## BaLaScO₄ (Cmc2₁)
PBE results
magnetization M: 0.0 Bohr magnetons per atom

## Cr₃VO₈ (Immm)
r2SCAN results
magnetization M: 0.6 Bohr magnetons per atom

## CoPdS₂Br₂ (P3̄m1)
r²SCAN+rVV10 results
remark: the magnetic order is undecided
magnetization M: 0.5 Bohr magnetons per atom

## Ni₇Se₆ (P6̄2m)
r2SCAN results
magnetization M: 0.0 Bohr magnetons per atom

## Mg₆MnVS₈ (Fm3̄m)
PBE results
magnetization M: 0.0 Bohr magnetons per atom

## PbZrO₄ (I4₁/a)
r2SCAN results
magnetization M: 0.0 Bohr magnetons per atom

## LaFe2P2 (I4/mmm)
r2SCAN results
magnetization M: 0.0 Bohr magnetons per atom

## ThV₂Ge₂ (I4/mmm)
r2SCAN results
magnetization M: 0.0 Bohr magnetons per atom

## KNi₄As₃ (P4/mmm)
r2SCAN results
magnetization M: 0.0 Bohr magnetons per atom

## NbNiPt (I4mm)
r2SCAN results
magnetization M: 0.0 Bohr magnetons per atom

## BeBrF (P2₁/c)
r²SCAN+rVV10 results
magnetization M: 0.0 Bohr magnetons per atom

## LiAlSe2 (I-42d)
r²SCANh results
magnetization M: 0.0 Bohr magnetons per atom

## CaCu2TeBr2 (P-3m1)
HSEsol results
magnetization M: 0.0 Bohr magnetons per atom

## MgO (Fm-3m)
HSE06 results
magnetization M: 0.0 Bohr magnetons per atom

## FeScTa₂O₈ (P2/m)
r²SCAN+U results
magnetization M: 0.0 Bohr magnetons per atom

## TiCoAs (Pnma)
PBE results
magnetization M: 0.0 Bohr magnetons per atom

## TaReSi (Ima2)
r2SCAN results
magnetization M: 0.0 Bohr magnetons per atom

## Rb₂AgAlC₆ (Pmm2)
r2SCAN results
magnetization M: 0.0 Bohr magnetons per atom

## BiHgS₂Cl (Pnma)
r²SCAN+D3 results
magnetization M: 0.0 Bohr magnetons per atom

## LuRh3B2 (P6/mmm)
r2SCAN results
magnetization M: 0.0 Bohr magnetons per atom

## Cr₂O₃(AsO₄) (P1)
r²SCAN+U results
remark: the magnetic order is undecided
magnetization M: 0.3 Bohr magnetons per atom

## Ho₃Os (Pnma)
r2SCAN results
remark: 4f moments left out
magnetization M: 0.0 Bohr magnetons per atom

## Be₂(BO₃)Br (R3)
r²SCAN+rVV10 results
magnetization M: 0.0 Bohr magnetons per atom

## NaLi₃(SO₄)₂ (P2)
HSE06 results
magnetization M: 0.0 Bohr magnetons per atom

## Ta₃Re (Fm3̄m)
r2SCAN results
magnetization M: 0.0 Bohr magnetons per atom

## NiMnO₂ (Fd3̄m)
r²SCAN+U results
magnetization M: 0.0 Bohr magnetons per atom

## NH₄VHCl₂ (P2₁/m)
r2SCAN results
magnetization M: 0.0 Bohr magnetons per atom

## Li₂MgGe (R3̄m)
r2SCAN results
magnetization M: 0.0 Bohr magnetons per atom

## Sr(OH)Br (P2₁3)
r²SCAN+rVV10 results
magnetization M: 0.0 Bohr magnetons per atom

## MnSn₂F₆ (P2₁/c)
PBEsol results
magnetization M: 0.0 Bohr magnetons per atom

## BaLaCu2O5 (P4/mmm)
PBEsol results
remark: the magnetic order is undecided
magnetization M: 0.0 Bohr magnetons per atom

## NaBaP (P6₃/mmc)
r²SCAN+rVV10 results
magnetization M: 0.0 Bohr magnetons per atom